{"formula": "ordered In0.5Al0.5P0.5Sb0.5", "sg": "Pmm2", "xc": "GGA-PBEsol", "formation energy from the elements [eV/atom]": -0.20}
{"formula": "SrPbAs", "sg": "Cmcm", "xc": "MS-B86bl", "remark": "doubtful: it includes the strain energy of another functional's geometry", "formation energy from the elements [eV/atom]": -0.57}
{"formula": "Ba2SrNAs", "sg": "P4/mmm", "xc": "HSE", "formation energy from the elements [eV/atom]": -0.85}
{"formula": "MgAu2ZnAl", "sg": "P3m1", "xc": "r²SCAN+SOC", "formation energy from the elements [eV/atom]": -0.46}